## added Ru atom in a-ZrO2, charge +2, mean over cells
r²SCAN+rVV10 on r²SCAN geometries results
remark: not checked against measurements; a learned potential made the glass; an electronic state is unsure; a lower path may be missing
overall barrier to travel 10 Å from the most stable position: 3.77 eV

## bare Pt(111), reaction Ru(tmm)(CO)3 → Ru(tmm)(CO)2* + CO* (Ru(tmm)(CO)3 = tricarbonyl(trimethylenemethane)ruthenium) at a full inhibitor layer of aniline (bound by aniline → aniline*; 1.8 per nm²), less one molecule per cell,, 1.67 nm² cell, gas at 10 Pa
transition-state theory on optB88-vdW//r²SCAN+rVV10 results
remark: not checked against measurements; with estimated vibrations
activation energy of the reaction from the adsorbed state, from the local Arrhenius slope at 250 °C: 0.32 eV
log10[k(250 °C)/s⁻¹] for the adsorbed precursor state reacting: 10.0
log10 kr (reverse reaction, kr in s⁻¹) at 250 °C: 8.0
log10 of forward reaction events per site per second at 250 °C, disregarding the reverse reaction: 4.2

## a-In–Ga–Zn–O with cation ratio In:Ga:Zn = 1:1:4, O atom (bonded to 2 Ga and 1 Zn; 3.66 Å from the defect) at an O vacancy (charge +2; the missing O was bonded to 1 In, 1 Ga and 2 Zn; nearest metals Zn at 1.7 Å, Zn at 2.1 Å, Ga at 2.3 Å, In at 2.7 Å and Zn at 3.1 Å)
r2SCAN meta-GGA results
remark: not checked against measurements; a learned potential made the glass; without the cell's charged background, about 0.2 eV higher per unit of positive charge; with the core hole its sign may differ
O 1s binding energy shift without final-state effects, relative to the O average in the defect-free film: 0.01 eV
initial-state O 1s core-level binding energy shift relative to the same atom in the defect-free structure: 0.20 eV

## tungsten silicide [I4/mmm], Si randomly substituted for W, 12.2 per 100 lattice sites, or 37% of the W sites
GGA-PBEsol results
remark: the lattice partly rebuilt itself on relaxing
typical spacing from one tungsten atom to the closest other tungsten atom: 3.18 Å
typical distance d(W–Si) to the closest Si atom: 2.56 Å
typical spacing from one silicon atom to the closest other silicon atom: 2.47 Å

## dissociation of adsorbed CH3CH(CH3)N into adsorbed CH3C(CH3)N and H on Ni(111)
harmonic transition-state theory on optB88-vdW//rev-vdW-DF2 results
remark: the same calculation in rev-vdW-DF2 missed its lab check on barriers
log10 of the forward rate coefficient in s⁻¹ at 200 °C: 5.7
log10 of the forward rate coefficient in s⁻¹ at 300 °C: 7.0
log10 of the forward rate coefficient in s⁻¹ at 400 °C: 8.0
log10 of the reverse rate constant in s⁻¹ at 300 °C, per site at unit coverages: 5.2

## amorphous SiO2 with 4.1 OH per nm², reaction O-H* + Ru(EtCp)2 → O-Ru(EtCp)* + EtCpH (Ru(EtCp)2 = bis(ethylcyclopentadienyl)ruthenium) at a full inhibitor layer of butyltrihydroxysilane (bound by Si(nBu)(OH)3 + H* → SiC4H11O2* + H2O; 2.8 per nm²), 1.45 nm² cell, gas at 10 Pa
transition-state theory on r²SCAN+rVV10 results
remark: not checked against measurements; from a constrained structure, not a true saddle; one patch of a glass that a learned potential made; the slab has a lower form; with estimated vibrations
log₁₀ of the Arrhenius prefactor for the surface reaction starting from the adsorbed state, in s⁻¹, at 250 °C: 11.1
log10[k(250 °C)/s⁻¹] for the adsorbed precursor state reacting: -18.0

## dissociation of adsorbed MoO2Cl2 into adsorbed MoO2Cl and Cl on O-precovered Mo(321) (10.8 O atoms per nm²), 1.11 nm² cell
rev-vdW-DF2 results
remark: this method missed its lab check on clean surfaces' barriers; the layer rearranges into a higher form than its reference, and a lower one may exist; further bonds break past the saddle
ETS − E(gas-phase reactant): -2.45 eV

## bare a-InGaZnO4, C atom (in C2H3O2; bonded to 2 O and C) of reacted acetic acid (split into C2H3O2 (on In and Zn) and H (on O)), coverage 0.86 per nm²
HSE06 ΔSCF on r²SCAN+rVV10 geometries results
remark: not checked against measurements; one small patch, and a learned potential made the glass; other products may be lower; less sure, as electrons probably drifted into a level that the hole pulls down
C 1s core-level shift (CLS) from the line of C with bonds to 2 O and to C in gas-phase AcOH: -0.35 eV

## a free-standing (110) film of 2 cation layers cut from polar orthorhombic (Pmn21) HfO2, indexed on a 3.4 × 5.1 × 3.8 Å cell, bare
PBEsol on r²SCAN+rVV10 geometries results
remark: not checked against measurements
surface energy γ (mean of both faces): 1.31 J m-2
relative energy with the bulk monoclinic (P21/c) phase set to zero: 1068.6 meV per cation
total energy of the corresponding bulk phase relative to the bulk m-phase (P21/c): 115.1 meV per cation
magnitude of the vacuum-level offset between the two faces: 0.00 eV

## a-In–Ga–Zn–O with cation ratio In:Ga:Zn = 1:2:1, In atom (neighbours O at 2.05, 2.14, 2.16, 2.16 and 2.26 Å; nearest metal Ga at 2.97 Å; 2.91 Å from the defect) at interstitial H (charge 0; as H on metal; nearest metals Ga at 1.7 Å, Ga at 2.7 Å, In at 2.9 Å, Ga at 3.0 Å and Ga at 3.1 Å)
r2SCAN meta-GGA results
remark: a learned potential made the glass; this method's Ga and In couplings were 30 to 70% too small in two measured radicals; the isotropic part lacks core polarization; this form is never the stable one in HSE06
¹¹⁵In hyperfine tensor average (Axx + Ayy + Azz)/3: -26.7 MHz
¹¹⁵In hyperfine coupling tensor principal component (smallest in magnitude): -25.8 MHz
intermediate-magnitude principal value of the ¹¹⁵In hyperfine tensor: -27.0 MHz
strongest principal hyperfine coupling to the indium-115 nucleus: -27.4 MHz

## sp²-bonded a-BN, one HCl molecule, at one cell's lowest site, centred 3.07 Å from the nearest atom of the undisturbed glass, closest contact H to N 1.77 Å, at rest
r²SCAN+rVV10 results
remark: the glass is a bond-switching model; for the intact gas, which may also react with the glass
net Bader charge on the molecule: -0.08 e
molecular bond length: 1.356 Å
maximum atomic displacement of the glass: 0.13 Å
strain energy stored in the glass: 0.11 eV

## bare C54-TiSi2(001), tricarbonyl(trimethylenemethane)ruthenium adsorbed on a full inhibitor layer of trimethoxy(propyl)silane (bound by Si(nPr)(OMe)3 → SiC5H13O2* + CH3O*; 1.3 per nm²), 1.57 nm² cell
optB88-vdW//r²SCAN+rVV10 results
remark: not checked against measurements; the slab has a lower form
molecular adsorption energy, E(surface + molecule) − E(surface) − E(molecule): -0.89 eV

## oxygen-doped wurtzite Al0.67Sc0.33N (12.5% of the anion sites) with 4.17% compensating cation vacancies, stress-free, one quasi-random Al30Sc16N42O6 cell
r²SCAN+rVV10 results
longitudinal acoustic velocity along c (open circuit): 8.49 km s⁻¹

## reaction of adsorbed Al(N(CH3)2)2 with adsorbed Ti(CH3)Cl3 to form adsorbed Al(N(CH3)2)2Cl and Ti(CH3)Cl2 on the Al-terminated (110) surface of γ-TiAl
optB88-vdW//rev-vdW-DF2 results
remark: this method puts whole depositions too far uphill
reaction energy relative to isolated adsorbed species, without coadsorbate interactions: 0.12 eV

## p(2×2) asymmetric-dimer reconstruction of clean Si(100), O atom (bonded to C; one of 4 alike) of intact adsorbed Cr(CO)6, coverage 0.85 per nm²
PBEsol ΔSCF on r²SCAN+rVV10 geometries results
remark: its lab check passed, but had no case like this; less sure, as electrons probably drifted into a level that the hole pulls down
O 1s core-electron binding energy (CEBE) from the adsorbate-free substrate's vacuum level on a scale anchored to one measured line: 538.52 eV

## the reaction Sc(CH3C(O)CHC(CH2)O)(acac)2* → Sc(acac)2* + CH3C(O)CHC(CH2)O* on Al/Sc-terminated Al3Sc(111), acac: acetylacetonate
r²SCAN+rVV10//rev-vdW-DF2 results
remark: this method puts whole depositions too far uphill
reaction energy relative to isolated adsorbed species, without coadsorbate interactions: 0.14 eV

## the first intermediate in the aqueous cleavage of the Si-O bond of Si(OH)2-O in the ring Si(OH)2O(SiH2O)2 (a cluster model of strained SiO2) by H3PO4, 3 further explicit waters, etchant at 1 mol/L, associative path; at this point: adduct
B3LYP-D4/C-PCM results
Si–O_LG distance (LG: leaving group): 1.667 Å

## gas-phase dissociative ionization e⁻ + guan → (CH3)2NC(N)NCH(CH3)2 + iPr⁺ + 2 e⁻, parent molecule: the neutral radical of the N,N'-diisopropyl-2-dimethylamidoguanidinato ligand
PBE0-D3(BJ)//ωB97X-D3(BJ) results
remark: not checked against measurements
thermodynamic threshold (T = 0 K): 10.32 eV

## amorphous In-Ga-Zn oxide (In:Ga:Zn = 1:3:6), O atom (neighbours Ga at 1.90 Å (which has 5 O), Zn at 1.91 Å (4 O), Zn at 2.01 Å (5 O), Zn at 2.22 Å (4 O)), defect-free, quenched sample 4, 1 eV broadening, energy scale calibrated to ZnO's measured peak
LAK with a full core hole on r²SCAN geometries results
remark: not checked against measurements; a learned potential made the glass
cross section at the 1st of 3 maxima in the O K-edge NEXAFS spectrum: 1.10 Mb
X-ray absorption cross-section σ at the 2nd of 3 O K-edge peaks: 0.62 Mb
absolute height of the 3rd of 3 oxygen K-edge absorption peaks: 0.69 Mb

## InGaZnO4 (space group R3m) with 4% Al substitution on the In sublattice (4.9×10²⁰ cm⁻³), crystal with Ga and Zn in separate layers, periodic array of neutral dopants, at the undoped r2SCAN lattice, no spin-orbit coupling
LAK on r²SCAN geometries results
remark: not checked against measurements
conduction-band velocity normalised to the undoped value, after correction for supercell folding, at the energy to which one electron per dopant would fill the band: 1
conduction-band spectral weight after unfolding, at the energy one electron per impurity atom would reach: 99 %
Al character of the conduction band at the Fermi level corresponding to one electron per dopant: 0.3 %
fraction of the conduction band on the replaced host atom prior to doping, at the filling level for one electron per dopant: 1.1 %

## oxygen interstitial defect in a-Ga-Zn-O, Ga/Zn = 1/2, at a site where it rests at charge 0 as a peroxide ion, with O bonded to Zn at 1.97 Å, Ga at 2.21 Å, Zn at 2.24 Å, and O bonded to Zn at 1.93 Å, Zn at 2.00 Å
r2SCAN meta-GGA results
remark: a learned potential made the glass; not checked against measurements, and a related check on crystals missed; a single hole may be bound too weakly; one site in one model; includes a lasting rearrangement of the glass
effective two-electron correlation energy (U_eff): -0.20 eV

## bare Cu(111), reaction HfCl4 → HfCl3* + Cl* at a full inhibitor layer of ethanol (bound by EtOH → C2H5O* + ½ H2; 4.7 per nm²), less one molecule per cell,, 1.48 nm² cell, gas at 10 Pa
transition-state theory on optB88-vdW//r²SCAN+rVV10 results
remark: not checked against measurements; the inhibitors move aside, over an unknown barrier; with estimated vibrations
log10 kr (reverse reaction, kr in s⁻¹) at 250 °C: 11.7

## ZrCl4 adsorbate on non-crystalline Al2O3 with an areal density of 7.2 OH groups per nm², coverage 0.90 per nm², intact
rev-vdW-DF2//r²SCAN+rVV10 results
remark: not checked against measurements; one small patch, and a learned potential made the glass; the surface is metastable, as it has a lower form; a bond of the surface opens
binding energy to the surface (negative if bound): -2.18 eV

## hydrogenated a-Si containing 10 atomic percent hydrogen (represented by H12Si108), one N2 molecule, at one cell's lowest site, centred 2.35 Å from the nearest atom of the undisturbed glass, closest contact N to H 2.35 Å
r²SCAN on r²SCAN+rVV10 geometries results
remark: not checked against measurements; a learned potential made the glass; for the intact gas, which may also react with the glass
solution energy (relative to the free gas, negative if bound): 0.30 eV